First-principles data

According to MACE-MPA-0 (machine-learned potential), tetragonal ZnCuY2As2O2 (space group P-4m2) has a softest optical mode frequency at q = 0 (negative if unstable) of 54.84 cm-1.

At the PBEsol level, HfAu2Ga (space group P4/mmm) shows a ΔEf of -0.37 eV atom⁻¹.